Computed values

tetragonal AgBS<sub>2</sub> [I-42d] | r²SCAN+rVV10 | magnetic moment: 0.00 μ_B/atom
trigonal In<sub>2</sub>TlI<sub>3</sub> [P-3m1] | r²SCAN+rVV10 | D<sub>calc</sub>: 6.18 g/cm³ | energy above the convex hull of competing phases: 42 meV per atom | E<sub>coh</sub>: 2.53 eV atom⁻¹
NaRhGeO4 [Pmmn] | r²SCAN | r2SCAN-BTE κ<sub>l</sub> ∥ a at 300 K: 2.17 W/m·K | r2SCAN lattice thermal conductivity κ<sub>L</sub> in the b direction at 300 K from the phonon Boltzmann equation: 13.90 W/m·K | lattice thermal conductivity along [001] at 300 K obtained by solving the BTE with r2SCAN force constants: 15.56 W/m·K | phonon mean free path at 50% cumulative lattice thermal conductivity at 300 K (BTE, r2SCAN): 23.3 nm | average lattice thermal conductivity κ<sub>L</sub> at 300 K without isotope scattering (Boltzmann transport equation, r2SCAN): 10.83 W/m·K | 4ph scattering rate Γ<sub>4ph</sub> normalised by the total rate for heat-carrying modes at 300 K (BTE with r2SCAN force constants): 12.6 %
tetragonal SnBa<sub>2</sub>SbO<sub>6</sub> [P4/mmm] | r²SCAN+rVV10 | difference in %R between polarizations (λ = 633 nm): 32 points | average interband ε<sub>2</sub> from 800 to 2500 nm: 0.0 | mean absorption cross section per unit volume of a small sphere in water at wavelengths from 700 to 1350 nm: 26.5 μm² per μm³ | mean absorption cross section per unit volume of a small sphere in water at wavelengths from 400 to 700 nm: 8.3 μm² per μm³
cubic BeRh<sub>2</sub>Ti [Fm-3m] | r²SCAN | D<sub>calc</sub>: 8.58 g/cm³ | E<sub>coh</sub>: 5.71 eV atom⁻¹ | density of states at the Fermi energy: 0.082 per eV per atom
tetragonal Al<sub>4</sub>CuSc [P4/mmm] | r²SCAN | ρ(300 K): 10.2 μΩ·cm
orthorhombic Cd<sub>2</sub>PI [Pna2<sub>1</sub>] | HSE | calculated energy gap: 2.05 eV
trigonal MoW<sub>3</sub>Hg<sub>2</sub>Se<sub>8</sub> [P-3m1], temperature: 300 | r²SCAN+rVV10 | lattice thermal conductivity along [001] at 300 K obtained by solving the BTE with r2SCAN force constants: 0.20 W/m·K
monoclinic vanadium oxysulfate [P2<sub>1</sub>/c] | r²SCAN | E<sub>form</sub>: -1.91 eV atom⁻¹ [lab value: VO(SO4) (phase not stated): formation enthalpy -312.5 kcal/mol, or -1.936 eV/atom (298 K)]
GdSbSiO6 [P312] | r²SCAN | incompressibility: 177 GPa
CuAuTe [Pnma] | r²SCAN | E<sub>form</sub>: 0.03 eV atom⁻¹
trigonal Cd<sub>6</sub>Nd<sub>2</sub>S<sub>9</sub> [P31m] | r²SCAN | D<sub>calc</sub>: 4.62 g/cm³ | energy above the convex hull of competing phases: 40 meV per atom